Simulation summary

| compound | system | method | remark | interfacial work of adhesion, TiN to upper IrAl [J m⁻²] |
|---|---|---|---|---|
| CsCl-type IrAl(110) / 4 atomic planes of rock-salt TiN(001) / CsCl-type IrAl(110) junction | bottom-up layer order, 7:10:7 surface meshes in the common cell, largest strain 0.6%, in-plane misorientation of close-packed rows 9° between layers 1 and 2 and 9° between layers 2 and 3 | PBEsol | the same calculation in r2SCAN missed its lab check; an idealized interface | 1.52 |